DFT-r2SCAN predicts that SrAu2GaGe (P4/nmm) has a wavelength (dip in reflectance) of 660 nm and a reflectance (dip in reflectance) of 52 %.
DFT-r2SCAN gives Au2PdSc3 (P4/mmm) a wavelength (dip in reflectance) of 490 nm and a reflectance (dip in reflectance) of 22 %.
DFT-r2SCAN predicts that Al4IrSi2Sr (P4/mmm) has a wavelength (dip in reflectance) of 420 nm and a reflectance (dip in reflectance) of 46 %.
r2SCAN+rVV10 gives Y4BTe3 (Cmmm) a wavelength (dip in reflectance) of 570 nm and a reflectance (dip in reflectance) of 24 %.